Simulation summary

compound & symmetry & system & method & remark & result \\
\hline
trigonal Li$_2$Ca$_2$NdLuF$_{12}$ & P3, #143 & - & r²SCAN0 & 4f levels left out & theoretical bandgap energy 11.67 eV \\
trigonal Sr$_5$Ga$_3$TiNb$_3$O$_{18}$ & P3, #143 & - & r2SCAN & - & net magnetic moment μ 0.00 μB per atom \\
tetragonal La$_5$Cu$_5$O$_{13}$ & P4/m, #83 & - & r²SCAN+U & - & site magnetic moment (max.) 0.78 μB; saturation magnetic polarisation J$_s$ 0.00 T; magnetic energy difference ΔE = E$_{other}$ − E$_{FM}$ (lowest-energy other order) -91.9 meV per magnetic atom \\
monoclinic MnOs$_2$O$_6$(10$\bar{1}$) slab & C2/m, #12 & - & r2SCAN & - & E$_{vac}$ − E$_F$ 5.21 eV \\
orthorhombic Ag$_3$VO$_4$(010) slab & Pmn2$_1$, #31 & - & r2SCAN & - & surface energy σ 0.33 J/m² \\
Ba2MgIrO6 & R-3m & (11-20) surface & r2SCAN & - & surface energy σ 1.01 J/m² \\
tetragonal AgAs$_2$P(211) slab & I$\bar{4}$2d, #122 & - & r²SCAN+rVV10 & may be polar & surface energy σ 0.52 J/m² \\
rhombohedral BaBiMgOsO$_6$(2$\bar{1}$$\bar{1}$3) slab & R3, #146 & - & r2SCAN & - & surface energy σ 1.11 J/m² \\
Ge3SiTe5 & I4/mcm & - & r²SCAN+rVV10 & - & density 6.24 g/cc; decomposition energy (negative if stable) 229 meV atom⁻¹; cohesive energy 3.12 eV per atom; N(E$_F$) 0.20 per eV per atom \\
ZrTi2Nb2N5 & R-3m & - & r2SCAN & - & compression modulus 299 GPa \\
YVCo3 & Pmmn & - & r2SCAN & - & mean atomic volume 15.4 Å³ per atom \\
trigonal CoTi$_2$Te$_5$ & P$\bar{3}$m1, #164 & - & r²SCAN+rVV10 & - & net magnetic moment μ 0.03 μB per atom \\
tetragonal CsRb$_2$TlAt$_4$(214) slab & P4/mmm, #123 & - & r²SCAN+rVV10 & perhaps lowered by a distortion & surface energy σ 0.21 J/m² \\
rhombohedral Ca$_3$Sc$_2$O$_6$ & R$\bar{3}$c, #167 & - & HSE06 & - & theoretical bandgap energy 5.08 eV \\
hexagonal Ti$_3$V$_2$MoB$_{12}$ & P6/mmm, #191 & - & r2SCAN & - & net magnetic moment μ 0.00 μB per atom \\
Cu3InO6 & C2/m & - & r2SCAN & - & mean atomic volume 11.4 Å³ per atom \\